Relaxed structures from a DFT study of AlEt3 adsorbed on fluorinated bixbyite Y2O3(111), with 3.1 bridging F per nm²

They can include metastable forms and reference structures, such as a clean host or a free molecule. Learned potentials proposed many of the starting structures, and made any amorphous part.

A slab (AlC6F12H15O66Y48), relaxed in r2SCAN+rVV10 with the first 43 atoms held:
148
Lattice="14.9658 0 0 -7.4829 12.9608 0 0 0 30" pbc="T T F"
F 4.047 0.017 5.001
F 12.923 3.493 5
F 5.474 9.456 5.006
F 0.049 6.609 5.212
F -1.782 9.61 5.212
F 1.732 9.696 5.212
O 3.622 6.319 5.573
O -3.82 6.661 5.574
O 0.197 12.935 5.573
O 10.936 0.109 5.799
O 9.258 3.16 5.781
O 2.113 3.43 5.799
O 5.593 3.358 5.781
O 7.597 6.435 5.781
O 9.4 9.412 5.8
Y -1.974 5.538 6.064
Y 3.67 8.479 6.064
Y -1.698 11.896 6.064
Y 3.773 2.04 6.223
Y 7.346 2.067 6.154
Y 11.31 2.242 6.223
Y 9.499 5.325 6.154
Y 5.602 5.561 6.154
Y 7.366 8.671 6.223
Y 0 8.637 6.348
Y 1.764 5.469 6.401
Y -3.626 8.694 6.401
Y 1.86 11.75 6.401
Y 0.272 2.369 6.498
Y -5.563 11.536 6.499
Y 5.291 12.004 6.497
O 1.866 0.789 6.745
O 13.347 1.215 6.743
O 7.237 10.947 6.746
O 5.519 0.789 7.097
O 11.52 4.381 7.097
O -0.263 4.499 7.071
O 5.409 7.783 7.095
O 3.713 10.479 7.072
O -3.451 10.934 7.072
O -1.658 7.551 7.281
O 1.77 7.746 7.28
O -0.112 10.617 7.281
O 7.588 2.312 8.298
O 5.714 5.234 8.295
O 9.171 5.406 8.302
O 11.044 1.945 8.464
O 3.655 2.423 8.452
O 7.76 8.583 8.459
O 2.036 5.148 8.617
O -4.047 8.61 8.615
O 1.998 12.138 8.62
O 0.25 2.153 8.723
O -5.751 11.67 8.716
O 5.497 12.105 8.719
Y 2.122 0.934 9.094
Y 13.101 1.364 9.088
Y 7.233 10.657 9.089
Y 5.64 1.334 9.185
Y 10.988 4.205 9.191
Y 5.825 7.41 9.184
Y 0.015 4.338 9.317
Y 7.487 4.316 9.348
Y -3.733 10.794 9.294
Y 3.729 10.796 9.299
Y 3.979 4.42 9.44
Y 9.145 1.214 9.458
Y 1.882 7.278 9.51
Y 9.325 7.303 9.46
Y -2.127 7.683 9.508
Y 0.227 10.923 9.521
O -0.232 6.505 9.877
O 1.982 9.5 9.897
O -1.754 9.901 9.896
O 4.034 0.017 9.982
O 12.947 3.486 10.016
O 5.48 9.463 9.989
O 7.208 0.048 10.172
O 11.287 6.195 10.194
O 3.938 6.68 10.159
O 5.8 3.222 10.368
O 9.277 3.385 10.367
O 7.385 6.338 10.374
O 13.194 0.889 11.33
O 1.653 1.095 11.319
O 7.608 10.981 11.316
O 3.445 4.235 11.511
O -4.058 10.679 11.49
O 3.758 11.124 11.521
O 9.553 0.84 11.553
O 0.259 4.196 11.586
O 9.448 7.862 11.567
O 1.644 7.418 11.845
O -1.909 7.78 11.804
O 0.207 10.628 11.836
Y -0.236 6.337 12.142
Y 2.177 9.619 12.132
Y -1.733 3.098 12.192
Y 5.616 9.854 12.196
Y -1.986 10.01 12.15
Y -3.862 12.901 12.186
Y -7.472 12.954 12.245
Y 3.677 6.387 12.401
Y -3.834 6.651 12.413
Y 0.102 12.889 12.4
Y 9.353 3.056 12.514
Y 5.464 3.305 12.518
Y 7.611 6.577 12.526
Y 9.164 9.756 12.536
Y 11.3 0.141 12.553
Y 1.987 3.098 12.57
O 9.363 5.271 12.843
O 4.024 8.539 12.802
O -1.939 12.147 12.806
O 7.359 2.173 12.879
O -2.127 5.175 12.932
O 5.713 5.475 12.873
O 3.817 1.959 13.049
O 11.363 2.317 13.036
O 7.284 8.691 13.054
F -0.037 1.997 13.36
F 5.752 11.897 13.386
F -5.701 11.995 13.395
F -3.872 8.864 13.489
H -0.179 8.63 13.626
F 2.019 12.018 13.569
F 2.226 5.103 13.666
C -0.479 8.35 14.65
Al -1.906 5.484 14.702
H 0.666 6.505 14.657
H -1.511 8.698 14.787
C -0.358 6.834 14.889
H 10.803 7.078 14.918
H 13.256 2.928 15.083
H 0.756 3.851 15.248
H 0.158 8.944 15.313
C -3.593 6.294 15.434
H 10.668 5.459 15.543
C -1.403 3.813 15.66
H -0.374 6.691 15.981
C 0.066 3.665 16.078
H 0.301 2.676 16.484
H -2.034 3.748 16.557
H 0.336 4.398 16.843
C -3.261 6.859 16.829
H -2.653 7.764 16.76
H -2.694 6.14 17.43
H 10.811 7.116 17.405

A slab (AlC6F12H15O66Y48), relaxed in r2SCAN+rVV10 with the first 43 atoms held:
148
Lattice="14.9658 0 0 -7.4829 12.9608 0 0 0 30" pbc="T T F"
F 4.047 0.017 5.001
F 12.923 3.493 5
F 5.474 9.456 5.006
F 0.049 6.609 5.212
F -1.782 9.61 5.212
F 1.732 9.696 5.212
O 3.622 6.319 5.573
O -3.82 6.661 5.574
O 0.197 12.935 5.573
O 10.936 0.109 5.799
O 9.258 3.16 5.781
O 2.113 3.43 5.799
O 5.593 3.358 5.781
O 7.597 6.435 5.781
O 9.4 9.412 5.8
Y -1.974 5.538 6.064
Y 3.67 8.479 6.064
Y -1.698 11.896 6.064
Y 3.773 2.04 6.223
Y 7.346 2.067 6.154
Y 11.31 2.242 6.223
Y 9.499 5.325 6.154
Y 5.602 5.561 6.154
Y 7.366 8.671 6.223
Y 0 8.637 6.348
Y 1.764 5.469 6.401
Y -3.626 8.694 6.401
Y 1.86 11.75 6.401
Y 0.272 2.369 6.498
Y -5.563 11.536 6.499
Y 5.291 12.004 6.497
O 1.866 0.789 6.745
O 13.347 1.215 6.743
O 7.237 10.947 6.746
O 5.519 0.789 7.097
O 11.52 4.381 7.097
O -0.263 4.499 7.071
O 5.409 7.783 7.095
O 3.713 10.479 7.072
O -3.451 10.934 7.072
O -1.658 7.551 7.281
O 1.77 7.746 7.28
O -0.112 10.617 7.281
O 7.58 2.312 8.302
O 5.692 5.229 8.298
O 9.159 5.392 8.295
O 11.037 1.944 8.458
O 3.647 2.419 8.464
O 7.755 8.58 8.451
O 2.031 5.157 8.619
O -4.04 8.62 8.617
O 1.998 12.156 8.615
O 0.254 2.142 8.72
O -5.74 11.663 8.725
O 5.501 12.101 8.715
Y 2.117 0.928 9.089
Y 13.097 1.363 9.087
Y 7.233 10.652 9.094
Y 5.632 1.339 9.191
Y 10.99 4.208 9.184
Y 5.819 7.406 9.184
Y 0.003 4.329 9.299
Y 7.479 4.316 9.347
Y -3.731 10.775 9.319
Y 3.733 10.793 9.294
Y 9.324 7.302 9.44
Y 9.147 1.23 9.459
Y 3.962 4.43 9.458
Y 1.865 7.299 9.521
Y -2.119 7.689 9.511
Y 0.235 10.956 9.508
O -0.244 6.49 9.897
O 1.97 9.525 9.896
O -1.731 9.905 9.88
O 4.032 0.001 10.019
O 12.94 3.479 9.988
O 5.482 9.455 9.982
O 7.205 0.082 10.193
O 11.301 6.207 10.158
O 3.922 6.691 10.172
O 5.776 3.231 10.366
O 9.28 3.392 10.373
O 7.374 6.324 10.367
O 13.189 0.877 11.315
O 1.659 1.088 11.33
O 7.607 10.977 11.319
O 0.274 4.139 11.52
O 9.428 7.857 11.51
O 3.795 11.131 11.491
O 9.57 0.843 11.564
O 3.436 4.264 11.554
O -3.975 10.636 11.59
O 1.619 7.465 11.835
O -1.877 7.824 11.847
O 0.209 10.72 11.805
Y -0.237 6.261 12.133
Y 2.18 9.672 12.15
Y -1.875 9.992 12.148
Y -1.756 3.165 12.195
Y 5.622 9.852 12.186
Y -3.93 12.909 12.196
Y 7.472 12.952 12.242
Y 3.63 6.425 12.4
Y -3.787 6.577 12.399
Y 0.193 12.951 12.409
Y 11.35 0.143 12.535
Y 9.376 3.077 12.523
Y 5.453 3.331 12.513
Y 7.615 6.574 12.517
Y 1.956 3.1 12.553
Y 9.174 9.687 12.571
O 7.369 2.21 12.832
O -2.097 5.201 12.801
O 4.008 8.563 12.806
O 9.369 5.271 12.87
O 5.686 5.498 12.878
O 3.81 1.959 13.037
O 7.273 8.672 13.05
O -1.936 12.212 12.95
O 11.368 2.304 13.053
F -0.055 2.026 13.385
F 5.757 11.897 13.394
F -5.736 11.997 13.355
F 2.122 11.885 13.488
F 1.911 5.202 13.565
H 0.102 8.816 13.639
F -4.172 8.467 13.661
H -2.177 9.119 14.649
C -0.007 9.197 14.668
Al -1.789 11.861 14.724
H 0.806 9.915 14.833
H 8.187 0.061 14.933
C -1.386 9.845 14.895
H 3.376 0.002 15.114
H -4.532 10.34 15.126
H 6.525 1.983 15.264
H 0.178 8.336 15.319
C -0.24 12.897 15.485
C -3.513 12.216 15.661
H -1.516 9.923 15.986
C -4.39 11 15.988
C 6.829 1.3 16.061
H 0.088 12.25 16.314
H -5.382 11.273 16.361
H 7.64 1.79 16.61
H -3.278 12.734 16.6
H 5.986 1.206 16.747
H -3.924 10.369 16.75

A slab (AlC6F12H15O66Y48), relaxed in r2SCAN+rVV10 with the first 43 atoms held:
148
Lattice="14.9658 0 0 -7.4829 12.9608 0 0 0 30" pbc="T T F"
F 4.047 0.017 5.001
F 12.923 3.493 5
F 5.474 9.456 5.006
F 0.049 6.609 5.212
F -1.782 9.61 5.212
F 1.732 9.696 5.212
O 3.622 6.319 5.573
O -3.82 6.661 5.574
O 0.197 12.935 5.573
O 10.936 0.109 5.799
O 9.258 3.16 5.781
O 2.113 3.43 5.799
O 5.593 3.358 5.781
O 7.597 6.435 5.781
O 9.4 9.412 5.8
Y -1.974 5.538 6.064
Y 3.67 8.479 6.064
Y -1.698 11.896 6.064
Y 3.773 2.04 6.223
Y 7.346 2.067 6.154
Y 11.31 2.242 6.223
Y 9.499 5.325 6.154
Y 5.602 5.561 6.154
Y 7.366 8.671 6.223
Y 0 8.637 6.348
Y 1.764 5.469 6.401
Y -3.626 8.694 6.401
Y 1.86 11.75 6.401
Y 0.272 2.369 6.498
Y -5.563 11.536 6.499
Y 5.291 12.004 6.497
O 1.866 0.789 6.745
O 13.347 1.215 6.743
O 7.237 10.947 6.746
O 5.519 0.789 7.097
O 11.52 4.381 7.097
O -0.263 4.499 7.071
O 5.409 7.783 7.095
O 3.713 10.479 7.072
O -3.451 10.934 7.072
O -1.658 7.551 7.281
O 1.77 7.746 7.28
O -0.112 10.617 7.281
O 7.581 2.312 8.302
O 5.693 5.229 8.298
O 9.16 5.392 8.295
O 11.037 1.945 8.459
O 3.648 2.419 8.464
O 7.756 8.58 8.452
O 2.032 5.157 8.619
O -4.04 8.62 8.617
O 1.998 12.157 8.616
O 0.255 2.141 8.72
O -5.739 11.663 8.725
O 5.501 12.102 8.714
Y 2.117 0.928 9.09
Y 13.098 1.364 9.087
Y 7.233 10.653 9.093
Y 5.633 1.34 9.191
Y 10.991 4.208 9.185
Y 5.82 7.406 9.184
Y 0.004 4.329 9.3
Y 7.479 4.316 9.348
Y -3.729 10.775 9.317
Y 3.732 10.794 9.294
Y 9.325 7.301 9.44
Y 9.147 1.23 9.46
Y 3.963 4.43 9.459
Y 1.866 7.298 9.521
Y -2.119 7.688 9.511
Y 0.236 10.957 9.508
O -0.244 6.489 9.897
O 1.97 9.525 9.896
O -1.73 9.904 9.877
O 4.032 0.002 10.02
O 12.941 3.479 9.989
O 5.481 9.455 9.981
O 7.205 0.083 10.195
O 11.3 6.207 10.163
O 3.923 6.689 10.171
O 5.777 3.231 10.367
O 9.281 3.394 10.373
O 7.375 6.324 10.368
O 13.189 0.878 11.316
O 1.66 1.085 11.332
O 7.605 10.979 11.316
O 0.274 4.139 11.521
O 9.433 7.854 11.512
O 3.794 11.131 11.492
O 9.57 0.844 11.564
O 3.436 4.261 11.554
O -3.975 10.637 11.583
O 1.622 7.461 11.832
O -1.878 7.824 11.847
O 0.21 10.722 11.803
Y -0.237 6.261 12.133
Y 2.179 9.669 12.15
Y -1.875 9.992 12.145
Y -1.756 3.167 12.196
Y 5.622 9.852 12.185
Y -3.929 12.908 12.195
Y 7.472 12.952 12.244
Y 3.63 6.423 12.399
Y -3.787 6.585 12.405
Y 0.195 12.95 12.412
Y 11.35 0.143 12.535
Y 9.377 3.079 12.524
Y 5.453 3.328 12.514
Y 7.615 6.572 12.518
Y 1.956 3.099 12.555
Y 9.175 9.688 12.562
O 7.37 2.21 12.832
O -2.098 5.203 12.802
O 4.008 8.562 12.804
O 9.371 5.274 12.874
O 5.687 5.496 12.878
O 3.809 1.956 13.041
O 7.273 8.672 13.046
O -1.938 12.207 12.957
O 11.369 2.304 13.053
F -0.055 2.027 13.385
F 5.757 11.896 13.394
F -5.736 11.988 13.359
F 2.121 11.89 13.488
F 1.915 5.2 13.566
H 0.148 8.779 13.605
F -4.177 8.503 13.672
H -2.119 9.079 14.628
C 0.05 9.164 14.633
Al -1.762 11.822 14.72
H 0.861 9.886 14.791
C -1.328 9.808 14.867
H 8.196 0.062 14.961
H 6.536 1.965 15.241
H 0.246 8.306 15.286
H -4.288 11.541 15.26
C -0.238 12.882 15.495
H 3.714 0.211 15.579
C -3.464 12.121 15.694
H -1.448 9.887 15.959
C 6.789 1.28 16.054
H 0.085 12.246 16.335
H 5.901 1.18 16.681
H 7.561 1.767 16.659
C -3.376 11.781 17.191
H -3.19 10.714 17.346
H -4.293 12.023 17.736
H -2.561 12.318 17.685

A slab (AlC6F12H15O66Y48), relaxed in r2SCAN+rVV10 with the first 43 atoms held:
148
Lattice="14.9658 0 0 -7.4829 12.9608 0 0 0 30" pbc="T T F"
F 4.047 0.017 5.001
F 12.923 3.493 5
F 5.474 9.456 5.006
F 0.049 6.609 5.212
F -1.782 9.61 5.212
F 1.732 9.696 5.212
O 3.622 6.319 5.573
O -3.82 6.661 5.574
O 0.197 12.935 5.573
O 10.936 0.109 5.799
O 9.258 3.16 5.781
O 2.113 3.43 5.799
O 5.593 3.358 5.781
O 7.597 6.435 5.781
O 9.4 9.412 5.8
Y -1.974 5.538 6.064
Y 3.67 8.479 6.064
Y -1.698 11.896 6.064
Y 3.773 2.04 6.223
Y 7.346 2.067 6.154
Y 11.31 2.242 6.223
Y 9.499 5.325 6.154
Y 5.602 5.561 6.154
Y 7.366 8.671 6.223
Y 0 8.637 6.348
Y 1.764 5.469 6.401
Y -3.626 8.694 6.401
Y 1.86 11.75 6.401
Y 0.272 2.369 6.498
Y -5.563 11.536 6.499
Y 5.291 12.004 6.497
O 1.866 0.789 6.745
O 13.347 1.215 6.743
O 7.237 10.947 6.746
O 5.519 0.789 7.097
O 11.52 4.381 7.097
O -0.263 4.499 7.071
O 5.409 7.783 7.095
O 3.713 10.479 7.072
O -3.451 10.934 7.072
O -1.658 7.551 7.281
O 1.77 7.746 7.28
O -0.112 10.617 7.281
O 7.58 2.312 8.302
O 5.693 5.229 8.298
O 9.16 5.393 8.295
O 11.037 1.945 8.459
O 3.647 2.419 8.464
O 7.756 8.58 8.452
O 2.032 5.156 8.619
O -4.04 8.619 8.617
O 1.997 12.157 8.616
O 0.255 2.141 8.72
O -5.739 11.663 8.725
O 5.5 12.102 8.715
Y 2.117 0.928 9.09
Y 13.097 1.363 9.088
Y 7.233 10.653 9.093
Y 5.633 1.34 9.191
Y 10.99 4.208 9.185
Y 5.82 7.407 9.184
Y 0.003 4.328 9.299
Y 7.479 4.316 9.348
Y -3.729 10.775 9.317
Y 3.732 10.794 9.294
Y 9.325 7.301 9.441
Y 9.147 1.23 9.46
Y 3.963 4.429 9.459
Y 1.866 7.297 9.52
Y -2.118 7.687 9.51
Y 0.235 10.956 9.508
O -0.244 6.488 9.897
O 1.97 9.524 9.895
O -1.73 9.903 9.877
O 4.033 0.002 10.02
O 12.94 3.479 9.988
O 5.481 9.455 9.981
O 7.204 0.083 10.195
O 11.3 6.206 10.163
O 3.923 6.688 10.171
O 5.777 3.231 10.367
O 9.281 3.393 10.373
O 7.375 6.324 10.368
O 13.189 0.877 11.316
O 1.659 1.085 11.332
O 7.605 10.979 11.317
O 0.274 4.137 11.521
O 9.433 7.854 11.513
O 3.791 11.131 11.494
O 9.569 0.844 11.564
O 3.436 4.261 11.555
O -3.975 10.636 11.582
O 1.622 7.461 11.83
O -1.877 7.823 11.847
O 0.21 10.721 11.803
Y -0.236 6.258 12.133
Y 2.178 9.668 12.149
Y -1.875 9.989 12.145
Y -1.756 3.166 12.196
Y 5.621 9.852 12.186
Y -3.928 12.906 12.195
Y 7.471 12.952 12.244
Y 3.63 6.423 12.399
Y -3.786 6.585 12.405
Y 0.194 12.95 12.412
Y 11.348 0.144 12.537
Y 9.376 3.079 12.524
Y 5.452 3.328 12.514
Y 7.615 6.573 12.518
Y 1.956 3.098 12.555
Y 9.175 9.688 12.563
O 7.37 2.21 12.832
O -2.098 5.202 12.802
O 4.007 8.561 12.805
O 9.371 5.274 12.874
O 5.687 5.496 12.878
O 3.81 1.954 13.041
O 7.273 8.673 13.046
O -1.939 12.203 12.96
O 11.368 2.304 13.053
F -0.056 2.027 13.386
F 5.756 11.896 13.395
F -5.735 11.99 13.359
F 2.115 11.898 13.492
F 1.91 5.202 13.564
H 0.162 8.771 13.604
F -4.173 8.504 13.67
H -2.105 9.069 14.624
C 0.065 9.161 14.63
Al -1.764 11.811 14.721
H 0.873 9.888 14.783
C -1.315 9.8 14.862
H 8.171 0.084 14.972
H 6.472 1.956 15.215
H 0.265 8.309 15.287
H -4.264 11.417 15.256
H 3.633 0.124 15.548
C -0.263 12.892 15.504
C -3.481 12.058 15.684
C 6.729 1.287 16.04
H -1.438 9.88 15.954
H 0.065 12.273 16.353
H 7.482 1.8 16.647
H 5.835 1.175 16.657
C -3.386 11.75 17.188
H -3.148 10.697 17.363
H -4.319 11.954 17.723
H -2.604 12.336 17.678
